Calculated properties

Formula & Symmetry & Theory & Bulk modulus [GPa] \\
\hline
MgAs2O6 & P-31m & r²SCAN & 152 \\
Cu2S & P43212 & r²SCAN & 103 \\
Sr16Fe16O47 & I4/mmm & r2SCAN+U & 160 \\
La2Rh6B & Fm-3m & PBEsol & 176 \\
RbNaO & P4/nmm & r²SCAN & 40 \\
FeNiAs & Pm & r²SCAN & 140 \\
CrFeP & Pnma & r²SCAN & 183 \\
CoIr3 & I4/mmm & PBEsol & 336 \\
CuPN2 & I-42d & r²SCAN & 222 \\
Ti2MoGe2 & P4/mbm & r²SCAN & 169 \\
Rb3(CO3)F & R-3c & r2SCAN+rVV10 & 33 \\
Mn5Fe3 & Cmmm & r²SCAN & 120 \\
Ag2MgSiSe2S2 & C2 & r²SCAN & 57 \\
half-Heusler ScRhTe & - & r2SCAN+rVV10 & 125 \\
Y3ScO6 & R-3 & r²SCAN & 156 \\
BaP8 & P-1 & r²SCAN & 41 \\